First-principles data

With rev-vdW-DF2, we obtain for IrBr3 [C2/m] (remark: not checked against measurements; has imaginary modes) a Gf at 200 °C vs. solid Ir and Br2 gas at 1 bar (harmonic) of -0.178 eV/atom, a Gf at 300 °C vs. solid Ir and Br2 gas at 1 bar (harmonic) of -0.115 eV/atom and a Gf at 400 °C vs. solid Ir and Br2 gas at 1 bar (harmonic) of -0.053 eV/atom.
With TASK, we obtain for In vacancy with added H near the amorphous Al2O3/amorphous In3GaZn2O8 interface (2.3 Å into the amorphous In3GaZn2O8 from interface 1) (remark: one site in one model; the glass itself may hold the carrier; the passivant doesn't stay bonded at the defect; the same calculation in HSE06 missed its lab check) a defect level (+1/0) above EV of a-In3GaZn2O8 of 0.44 eV.
With RPBE//rev-vdW-DF2, we obtain for the reaction SiF3CH3* → CH3* + SiF3* on Si-terminated NiSi2(111) (remark: the reactant is unbound in this method, so this means little) a transition-state energy relative to the adsorbed reactant of 2.09 eV.
Calculations on substitutional S on Al sites at the θ-CuAl2 (101)[010] symmetric tilt boundary (4.34 solute atoms per nm²) with r2SCAN + Landauer transport (remark: this method missed its lab check on pure metals' clean boundaries; a lower structure of the clean boundary exists; may not be converged) yield an additional specific resistance due to the solute of 0.762 fΩ m², an area-normalized resistance of 1.43 fΩ m², an electron reflection coefficient R (mean) of 58.3 % and an areal Landauer conductance of 0.4075 ×10¹⁵ S/m².
With HSE06 (partly with r2SCAN force constants) + T-matrix and Boltzmann transport, we obtain for substitutional Na on the Ga site in GaN (charge -2, no free-carrier scattering, 1e20 defects/cm³, averaged over directions) (remark: the same calculation in r2SCAN missed its lab check on dopants that give free carriers; the defect's scattering is probably a little low) a reduction in lattice thermal conductivity at 300 K of 43 % and an extra thermal resistivity at T = 300 K of 3.2 m K/kW.
With r2SCAN+rVV10, we obtain for the etch step (*N)2(*NH)Si(SH) + H2O(g) → (*N)2Si(OH)(SH)···*NH2 (H2O adding across the Si-N back bond (to *NH)) on β-Si3N4(0001) with NH2 and NH coverages of 6.0 and 6.0 nm⁻² (1.50 nm² cell) (remark: charges from the smooth valence density) a net charge of the gas-derived atoms at the transition state from Bader analysis of -0.20 e and a total Bader charge of the gas-derived atoms in the adsorbed product state of -0.34 e.
With DFT (PBEsol), we obtain for the band of the antisymmetric Si-O stretch of O bonded to two Si (one mode per cell) at the reacting site after the step O-SiH3* + H2O → O-SiH2(OH)* + H2 (earlier: SiH3(NiPr2) binds at O-H and loses NiPr2 as HNiPr2) on SiO2(101) (α-cristobalite, 4.9 single silanols/nm²) (1.6 nm² cell) (remark: the product may have lower forms) an average interatomic distance in the bonds that stretch of 1.622 Å.
With rev-vdW-DF2 with HSE06 band edges, we obtain for substitutional Nb on the Sn site in α-OSn (with the pure elements as reservoirs) (remark: an unsure finite-size correction; not checked against measurements) an energy of defect formation with the Fermi level at the gap centre of 0.14 eV and a lowest-formation-energy charge state at midgap of 1 e.
Calculations on Ge_Au at the (111) intrinsic stacking fault in Au [Fm-3m, no. 225] with PBEsol on rescaled r2SCAN geometries (VASP) (remark: not checked against measurements) yield a ΔE_seg (site adjacent to the fault plane, nearest position, negative = segregation favored) of -0.079 eV.
With RPBE//rev-vdW-DF2, we obtain for the reaction AlClF* → AlF* + Cl* on Al-terminated RuAl(100) (remark: this method puts whole depositions too far uphill) a reaction energy E_rxn, non-interacting separate adsorbates of 0.12 eV.
Calculations on gaseous SeOBr (name: bromooxoselenium) with B2GP-PLYP-D3(BJ)//ωB97X-D3(BJ) (remark: not checked against measurements) yield a vertical ionisation energy (VIE) of 9.26 eV, an IP_ad of 9.22 eV and an electron affinity (vertical) of 1.87 eV.
With optB88-vdW//rev-vdW-DF2, we obtain for *SiCl2 → *SiCl + *Cl over Cu(111) (remark: not checked against measurements) a reaction energy E_rxn, non-interacting separate adsorbates of -0.01 eV.
With DFT (PBEsol), we obtain for substitutional Si on the Ga site in GaSb (charge +1) a Si–Sb interatomic distance (4 closest Sb neighbours) of 2.62 Å.
Calculations on gaseous NO3⁻ (singlet, anion of: the neutral radical of the nitrato ligand) with ωB97X-D3(BJ) yield a zero-point vibrational energy of 0.393 eV.
With HISS, we obtain for a near-interface O vacancy in the nitrided SiO2/4H-SiC system on the polar (0001) and (000-1) faces (4.6 Å into the amorphous SiO2 from interface 1, the Si face, (0001), of 4H-SiC against nitrided SiO2, at a site bonded to 2 Si) (remark: one site in one model; shallow levels aren't counted) a thermodynamically stable charge state with EF at the 4H-SiC valence band maximum of 2 e and a stable charge state at the CBM of 4H-SiC of 0.00 e.
Calculations on an O atom (bonded to 3 In and 1 Ga; 2.93 Å from the defect) at an O vacancy holding one H (charge +1; as H on metal; the missing O was bonded to 2 In and 1 Ga; nearest metals Ga at 1.8 Å, In at 2.6 Å, In at 2.6 Å, Ga at 2.9 Å and In at 3.6 Å) in amorphous In-Ga oxide (In:Ga = 3:1) with DFT (r2SCAN) (remark: not checked against measurements; a learned potential made the glass; without the cell's charged background, about 0.2 eV higher per unit of positive charge; with the core hole its sign may differ) yield a ΔEB(O 1s, initial state) with respect to the pristine-film O average of -0.01 eV and an initial-state chemical shift of the O 1s XPS binding energy from the same atom's defect-free value of 0.03 eV.